Computed values

## cubic ZrCu2Cd intermetallic [Fm-3m, #225], face: (1 0 0)
a learned potential, on slabs that it relaxed and DFT didn't results
average surface energy of the equilibrium crystal shape from slabs relaxed with a machine-learned potential rather than DFT: 2.01 J/m^2
percentage area of the dominant form in the equilibrium habit, from slabs optimised with a machine-learned interatomic potential and not DFT: 38 %
Wulff shape flatness (MLIP-relaxed slabs, no DFT relaxation): 1
elongation of the Wulff polyhedron based on surface slabs relaxed by a machine-learned force field instead of DFT: 1
sphericity Ψ of the Wulff construction from slabs optimized with a machine-learned interatomic potential and not with DFT: 0.98
area fraction of {100} facets in the Wulff shape (MLIP-relaxed slabs, no DFT relaxation): 7 %

## Rh7AsP3 [I4/mmm]
a learned potential, on slabs that it relaxed and DFT didn't results
average surface energy of the equilibrium crystal shape from slabs relaxed with a machine-learned potential rather than DFT: 1.07 J/m^2
percentage area of the dominant form in the equilibrium habit, from slabs optimised with a machine-learned interatomic potential and not DFT: 66 %
Wulff shape flatness (MLIP-relaxed slabs, no DFT relaxation): 3.75
elongation of the Wulff polyhedron based on surface slabs relaxed by a machine-learned force field instead of DFT: 1
sphericity Ψ of the Wulff construction from slabs optimized with a machine-learned interatomic potential and not with DFT: 0.69